Computed values

Q: What does transition-state theory on r2SCAN+rVV10 give for the reaction [C6H4N3]* + HfCp(NMe2)3 → NMe2* + [C6H4N3]Hf(C5H5)(NMe2)2* (HfCp(NMe2)3 = (cyclopentadienyl)tris(dimethylamido)hafnium) at a full inhibitor layer of benzotriazole (bound by benzotriazole + OH* → C6H4N3* + H2O; 4.2 per nm²) on a-HfO<sub>2</sub> (6.7 OH/nm²) (1.19 nm² cell, gas at 10 Pa) (remark: not checked against measurements; a higher saddle may lie on the way; from a constrained structure, not a true saddle; one patch of a glass that a learned potential made; with estimated vibrations)?
A: The Arrhenius activation energy of the reaction from the adsorbed state at 250 °C is 2.83 eV, the log10 of the rate constant from the adsorbed state in s⁻¹ at 250 °C is -19.1 and the log10 of the reaction probability per surface collision at 250 °C is -30.2.

Task: estimate the transition-state theory on r2SCAN+rVV10 result for the reaction Mo(cht)(CO)3 → Mo(cht)(CO)2* + CO* (and then CO leaves to the gas; Mo(cht)(CO)3 = tricarbonyl(cycloheptatriene)molybdenum) at a full inhibitor layer of acetylacetone (enol) (bound by Hacac → C5H7O2* + ½ H2; 3.4 per nm²), less one molecule per cell, on bare TiN(100) (1.78 nm² cell, gas at 10 Pa) (remark: not checked against measurements; a spectator ligand has slipped on or left its metal; with estimated vibrations).
Answer: Arrhenius activation energy of the reaction from the adsorbed state at 250 °C 1.25 eV, log10 of the prefactor of the reaction from the adsorbed state in s⁻¹ at 250 °C 13.1, log10 of the rate constant from the adsorbed state in s⁻¹ at 250 °C 1.0, decadic logarithm of the reverse reaction rate constant, k in s⁻¹, at 250 °C 7.4, Arrhenius desorption energy E<sub>des</sub> of the gaseous product, T = 250 °C 0.94 eV and log10 of the prefactor of desorption of the gaseous product in s⁻¹ at 250 °C 15.8

Task: estimate the transition-state theory on r2SCAN+rVV10 result for the reaction HfCl4 → HfCl3* + Cl* at a full inhibitor layer of bis(dimethylamino)dimethylsilane (bound by SiMe2(NMe2)2 → SiC4H12N* + C2H6N*; 1.3 per nm²) on bare W(110) (1.48 nm² cell, gas at 10 Pa) (remark: not checked against measurements; from a constrained structure, not a true saddle; the inhibitors move aside, over an unknown barrier; the top may be a constrained point on the way into the layer; with estimated vibrations).
Answer: Arrhenius activation energy of the reaction from the adsorbed state at 250 °C 0.15 eV, log10 of the prefactor of the reaction from the adsorbed state in s⁻¹ at 250 °C 11.6 and log10 of the forward rate per site in s⁻¹ at 250 °C, ignoring the reverse reaction 1.0

Q: What does transition-state theory on ωB97M-V//r2SCAN+rVV10 give for the reaction [C4H10O2Si]H* + Ru(EtCp)2 → [C4H10O2Si]Ru(EtCp)* + EtCpH (Ru(EtCp)2 = bis(ethylcyclopentadienyl)ruthenium) at a full inhibitor layer of butyltrihydroxysilane (bound by Si(nBu)(OH)3 + H* → SiC4H11O2* + H2O; 2.8 per nm²), less one molecule per cell, on a-SiO<sub>2</sub> (4.1 OH/nm²) (1.45 nm² cell, gas at 10 Pa) (remark: not checked against measurements; an unconfirmed saddle; one patch of a glass that a learned potential made; the slab has a lower form; with estimated vibrations)?
A: The Arrhenius activation energy of the reaction from the adsorbed state at 250 °C is 2.37 eV, the decadic logarithm of the reverse reaction rate constant, k in s⁻¹, at 250 °C is 3.8 and the log10 of the reaction probability per surface collision at 250 °C is -20.1.

Task: estimate the transition-state theory on optB88-vdW//r2SCAN+rVV10 result for the reaction Ru(EtCp)2 → C14H17Ru* + H* (by C-H scission, on the surface's metal atoms; Ru(EtCp)2 = bis(ethylcyclopentadienyl)ruthenium) at a full inhibitor layer of (dimethylamino)trimethylsilane (bound by SiMe3(NMe2) → SiC3H9* + C2H6N*; 1.1 per nm²) on Ru(0001), with a quarter layer of O in hcp hollows (2×2) (1.76 nm² cell, gas at 10 Pa) (remark: not checked against measurements; the inhibitors move aside, over an unknown barrier; with estimated vibrations).
Answer: Arrhenius activation energy of the reaction from the adsorbed state at 250 °C 1.32 eV, log10 of the rate constant from the adsorbed state in s⁻¹ at 250 °C 1.3, decadic logarithm of the reverse reaction rate constant, k in s⁻¹, at 250 °C 5.7 and log10 of the reaction probability per surface collision at 250 °C -6.8

Task: estimate the transition-state theory on r2SCAN+rVV10 result for the reaction O-H* + MoCl5 → O-MoCl4* + HCl at a full inhibitor layer of acetic acid (bound by AcOH + OH* → C2H3O2* + H2O; 3.4 per nm²) on amorphous WO<sub>3</sub> slab with a surface OH density of 4.1 per nm², modeling the native oxide on tungsten (1.46 nm² cell, gas at 10 Pa) (remark: not checked against measurements; an unconfirmed saddle; may be too low, as electrons probably enter the slab's coarsely sampled conduction band; one patch of a glass that a learned potential made; with estimated vibrations).
Answer: Arrhenius activation energy of the reaction from the adsorbed state at 400 °C 1.74 eV, log10 of the prefactor of the reaction from the adsorbed state in s⁻¹ at 400 °C 14.1, log10 of the rate constant from the adsorbed state in s⁻¹ at 400 °C 1.1 and log10 of the reaction probability per surface collision at 400 °C -9.6

Q: What does transition-state theory on HSE06-D3(BJ)//r2SCAN+rVV10 give for the reaction Ru(tmm)(CO)3 → Ru(tmm)(CO)2* + CO (Ru(tmm)(CO)3 = tricarbonyl(trimethylenemethane)ruthenium) on Si(100)-(2×1), with one OH and one H on each dimer, and every OH on the same side of the row (1.18 nm² cell, gas at 10 Pa) (remark: r2SCAN+rVV10 missed its lab check on sticking probabilities)?
A: The Arrhenius activation energy of the reaction from the adsorbed state at 250 °C is 1.74 eV, the log10 of the rate constant from the adsorbed state in s⁻¹ at 250 °C is -3.7, the decadic logarithm of the reverse reaction rate constant, k in s⁻¹, at 250 °C is 7.8 and the log10 of the reaction probability per surface collision at 250 °C is -16.2.

Q: What does transition-state theory on r2SCAN+rVV10 give for the reaction Ru(EtCp)2 → C14H17Ru* + H* (by C-H scission; Ru(EtCp)2 = bis(ethylcyclopentadienyl)ruthenium) at a full inhibitor layer of butanal (bound by butanal → C4H7O* + ½ H2; 6.1 per nm²), less one molecule per cell, on bare (0001) face of cobalt (1.47 nm² cell, gas at 10 Pa) (remark: not checked against measurements; the reference layer relaxed to a lower form; with estimated vibrations)?
A: The Arrhenius activation energy of the reaction from the adsorbed state at 250 °C is 1.36 eV and the log10 of the rate constant from the adsorbed state in s⁻¹ at 250 °C is 0.0.

Q: What does transition-state theory on rev-vdW-DF2//r2SCAN+rVV10 give for the reaction [C8H17O3P]H* + HfCl4 → [C8H17O3P]HfCl3* + HCl at a full inhibitor layer of octylphosphonic acid (bound by OctPO3H2 + NH2* → PC8H18O3* + NH3; 4.3 per nm²), less one molecule per cell, on amorphous Si<sub>3</sub>N<sub>4</sub>, surface groups: 4.3 NH<sub>2</sub>/nm² + 4.3 NH/nm² (1.16 nm² cell, gas at 10 Pa) (remark: not checked against measurements; from a constrained structure, not a true saddle; its edge-sharing tetrahedra may be unusually reactive; one patch of a glass that a learned potential made; the reference layer relaxed to a lower form; the slab has a lower form; the top may be a constrained point on the way into the layer; with estimated vibrations)?
A: The Arrhenius activation energy of the reaction from the adsorbed state at 250 °C is 0.31 eV, the log10 of the rate constant from the adsorbed state in s⁻¹ at 250 °C is 9.1 and the log10 of the reaction probability per surface collision at 250 °C is -5.4.

Task: estimate the transition-state theory on rev-vdW-DF2//r2SCAN+rVV10 result for the reaction Ru(tmm)(CO)3 → Ru(tmm)(CO)2* + CO (Ru(tmm)(CO)3 = tricarbonyl(trimethylenemethane)ruthenium) at a full inhibitor layer of aniline (bound by aniline → C6H6N* + H*; 2.7 per nm²), less one molecule per cell, on bare a-Al<sub>2</sub>O<sub>3</sub> (1.11 nm² cell, gas at 10 Pa) (remark: not checked against measurements; an unconfirmed saddle; one patch of a glass that a learned potential made; with estimated vibrations).
Answer: Arrhenius activation energy of the reaction from the adsorbed state at 250 °C 2.09 eV, log10 of the rate constant from the adsorbed state in s⁻¹ at 250 °C -6.0, decadic logarithm of the reverse reaction rate constant, k in s⁻¹, at 250 °C 12.3 and log10 of the reaction probability per surface collision at 250 °C -16.4

Task: estimate the transition-state theory on r2SCAN+rVV10 result for the reaction MoCl5 → MoCl4* + Cl* on bare (100) face of copper (1.01 nm² cell, gas at 10 Pa) (remark: this method missed its lab check on sticking probabilities; the saddle may be that of another motion).
Answer: Arrhenius activation energy of the reaction from the adsorbed state at 250 °C 0.25 eV, log10 of the prefactor of the reaction from the adsorbed state in s⁻¹ at 250 °C 12.9, log10 of the rate constant from the adsorbed state in s⁻¹ at 250 °C 10.5, decadic logarithm of the reverse reaction rate constant, k in s⁻¹, at 250 °C 6.2 and log10 of the forward rate per site in s⁻¹ at 250 °C, ignoring the reverse reaction 4.1

Task: estimate the transition-state theory on ωB97M-V//r2SCAN+rVV10 result for the reaction Ru(EtCp)* + H2 → RuH(EtCp)* + H* (with that H on an atom that held the fragment) on amorphous Ta2O5 with 4.7 OH per nm², carrying the product of O-H* + Ru(EtCp)(dmpd) → O-Ru(EtCp)* + Hdmpd (1.27 nm² cell, gas at 10 Pa) (remark: not checked against measurements; a bond of the adsorbed molecule is much longer than in the gas; one patch of a glass that a learned potential made; the precursor's own reaction is doubtful; the slab has a lower form).
Answer: Arrhenius activation energy of the reaction from the adsorbed state at 250 °C 1.28 eV, log10 of the rate constant from the adsorbed state in s⁻¹ at 250 °C 0.6 and log10 of the forward rate per site in s⁻¹ at 250 °C, ignoring the reverse reaction -5.1